When the PdAuSnSb(11-20) surface [P3m1] (8.4-Å-thick slab) is calculated with r2SCAN+SOC, the electron work function is 4.7 eV.
When V substituting for Hf (site 1 of 2) in Hf2Ti2S5Se3 [P3m1] (1 in 8) is calculated with HSE06+D3(BJ) (remark: doubtful: the moment doesn't fit the electron count, so bands are partly filled on this k-mesh), the computed widest gap in the density of states around EF is 0.382 eV, the computed HOMO-LUMO gap is 0.000 eV, the M_tot per cell is 2 Bohr magnetons and the maximum site-projected spin moment is 1.832 Bohr magnetons.
When a neutral Pd vacancy (VPd) in Zr4PdAu [P4/mmm] (24 atoms per supercell, pure elements as reference) is calculated with DFT (PBEsol), the formation energy is 2.3 eV.
When the RuIr3(111) surface [Pm-3m] (6.6-Å-thick slab) is calculated with DFT-LDA, the electron work function is 5.2 eV.
We ran DFT (PBEsol) on RbKLiAs [P21/m] and found that its B0 is 17 GPa.
When Pb5Sn3SeTe7 [R3m] is calculated with TPSS (remark: doubtful: it includes the strain energy of another functional's geometry), the enthalpy of formation is -0.4 eV/atom.
We ran hybrid DFT (HSE06) on Mo incorporated on the Zr sublattice (MoZr) in LaZrN2 [R-3m] (substituted fraction x = 1/7) and found that its substitutional energy is 3.9 eV.
We ran MS-B86bl on vanadium incorporated on the W sublattice (next to 1 S and 5 Se) in TaW3S3Se5 [P1] (substituted fraction x = 1/6) (remark: doubtful: it includes the strain energy of another functional's geometry) and found that its substitutional energy is -0.3 eV.
We ran DFT (r2SCAN) on a neutral Cu vacancy (next to 4 Al, 7 Cu and 3 Ru) in Ru2Cu7Al3 [P3m1] (36-atom cell, from the pure elements) and found that its formation energy is 0.5 eV.
When hcp hafnium [P6_3/mmc] is calculated with DFT-LDA, the density of states N(E) averaged over approximately EF ± 0.2 eV is 0.850 states/eV per atom.
We ran HSE12s on Cu substituting for Ag in Mo5Ag2 [I4/mmm] (1 in 10) (remark: doubtful: the cell isn't fully relaxed) and found that its density of states N(E) averaged over approximately EF ± 0.4 eV is 0.489 states/eV per atom.
We ran r2SCAN+SOC on the Ti4Pd4Au3(101) surface [I4/mmm] (9.9-Å-thick slab) and found that its electron work function is 3.9 eV.